{"formula": "WRuCu2Al6", "sg": "No. 5", "case": "Ni_Cu center (14-fold site), 1 in 6", "xc": "PBEsol", "ΔE_sub [eV]": -0.8}
{"formula": "Ba2Ag4Bi3Sb", "sg": "No. 21", "case": "Pb_Bi center (5-fold site), 1 in 9", "xc": "PET-OMat-S (machine-learned potential)", "ΔE_sub [eV]": 0.5}
{"formula": "Ba2SrB2O6", "sg": "No. 12", "xc": "HSE06", "E_f [eV atom⁻¹]": -2.9}
{"formula": "CaSb2F12", "sg": "No. 5", "case": "two-dimensional structure, 2 layers", "xc": "rVV10", "CBM depth below vacuum [eV]": 6.4}
{"formula": "Ag2Cu5", "sg": "No. 166", "xc": "r2SCAN+SOC", "remark": "doubtful: it includes the strain energy of another functional's geometry", "E_f [eV atom⁻¹]": 0.1}
{"formula": "Sc3Pd2Ge4", "sg": "No. 12", "case": "neutral V_Pd center, 27-atom cell, from the pure elements", "xc": "r2SCAN", "ΔEf [eV]": 1.5}
{"formula": "Ru2IrNiAl4", "sg": "No. 166", "case": "neutral V_Al center (14-fold site), 32-atom cell, from the pure elements", "xc": "BLYP", "remark": "doubtful: it includes the strain energy of another functional's geometry", "ΔEf [eV]": 2.8}
{"formula": "KAuCdS2(010) surface", "sg": "No. 13", "case": "21.4 Å film", "xc": "r2SCAN+rVV10", "CBM depth below vacuum [eV]": 2.7}
{"formula": "Hf2Ni2AlAs", "sg": "No. 122", "xc": "HSE06", "elastic modulus C44 [GPa]": 87.10, "νH": 0.253, "longitudinal sound speed in the polycrystalline material [km s⁻¹]": 5.223, "polycrystalline shear wave velocity [km s⁻¹]": 3.005, "Debye characteristic temperature from elastic data [K]": 388.9}
{"formula": "MoRu3Si2", "sg": "P4/mmm", "xc": "PBEsol", "volume [Å^3/atom]": 13}
{"formula": "Au6Zn8Sn", "sg": "No. 148", "case": "neutral N_i center, 30-atom cell", "xc": "HSE06", "mean density of states in a window of roughly ±0.4 eV centred on EF [states/eV per atom]": 0.224}
{"formula": "Y3Rh", "sg": "Pnma", "case": "(100) surface, 3.5 Å film", "xc": "r2SCAN", "surface energy per unit area [J/m2]": 1.3}